Computed values

We ran r²SCAN on ZrFe2Sn intermetallic [Fm-3m] and found that its volume is 14.9 Å³/atom. We ran HISS on LuPo [P6_3/mmc] and found that its computed band gap is 0.00 eV. We ran r²SCAN on AgC2N3 [Pnma] (remark: doubtful) and found that its mean electron mass is 0.73 m_e. We ran MACE-MPA-0 (machine-learned potential) on Ti2Ni5 [R-3m] and found that its elastic constant C44 is 39.50 GPa, its Poisson's ratio (Hill average) is 0.382, its longitudinal speed of sound in a polycrystal is 5.435 km/s, its transverse speed of sound in a polycrystal is 2.372 km/s and its elastic Debye temperature is 345.7 K. When V2CoIn intermetallic [Immm] is calculated with GGA-PBEsol, the volume is 13.7 Å³/atom. When lithium osmium chloride (LiOsCl6) [R-3] is calculated with SevenNet-0 (machine-learned potential), the bulk modulus is 18 GPa. We ran PET-OMat-S (machine-learned potential) on MgIrSn2 intermetallic [Cmcm] and found that its energy of formation is -0.33 eV/atom. When lead zinc selenide (PbZnSe2) [P4/mmm] is calculated with r²SCAN, the volume is 24.6 Å³/atom. We ran GW (G₀W₀@PBEsol) on indium gallium aluminum phosphide (In3GaAl3P7) [R3m] and found that its computed smallest direct gap is 1.894 eV. When uranium palladium germanide (UPdGe) [P-62m] is calculated with BEEF-vdW, the density of states within about 0.2 eV of the Fermi level is 1.579 states/eV per atom, the spin polarisation near the Fermi level is 71.76 % and the largest spin moment on one atom is 2.445 μB. We ran WC on V4Mo3Ni intermetallic [P4/mmm] and found that its density of states within about 0.2 eV of the Fermi level is 1.123 states/eV per atom and its largest spin moment on one atom is 0.002 μB. We ran HSE on Cd4Sb2S [I4/mmm] and found that its computed band gap is 0.00 eV. We ran DFT-LDA on CaCuBi [P4/nmm] and found that its density of states within about 0.2 eV of the Fermi level is 0.145 states/eV per atom. When chromium nickel fluoride (CrNiF6) [R-3] (under biaxial strain of -2% in the (0001) plane) is calculated with r²SCAN0, the computed smallest direct gap is 3.799 eV, the largest spin moment on one atom is 1.832 μB, the energy relative to the unstrained cell is 1.408 meV/atom and the mean in-plane stress, positive in tension is -1.029 GPa. We ran TM on GaAlNa2SSe3 [P1] (remark: doubtful: it includes the strain energy of another functional's geometry) and found that its energy of formation is -0.99 eV/atom. We ran GGA-PBEsol on TaRh [Pm-3m] and found that its refractive index at 589 nm is 1.628.